DFT results

Within DFT (r2SCAN), V_O with added H near the a-Al₂O₃/a-InGaZn₄O₇ interface (0.4 Å deep in a-Al₂O₃, measured from interface 2) (remark: one site in one model; the defect moves or rebonds away from this site; a lower state of another sort isn't counted; an unsure charge correction; a lower structure may be missing; the passivant doesn't stay bonded at the defect; includes a wider rearrangement of the stack; not checked against measurements) is found to have an energy to release H to an interstitial site 4.5 Å into amorphous Al₂O₃, Fermi level at the VBM of amorphous InGaZn₄O₇ of -0.95 eV, an E_bind (> 0 if bound) relative to interstitial H 4.5 Å into amorphous Al₂O₃, EF at mid-gap (a-InGaZn₄O₇) of -0.95 eV and an E_bind (> 0 if bound) relative to interstitial H 4.5 Å into amorphous Al₂O₃, EF at CBM (a-InGaZn₄O₇) of -0.95 eV.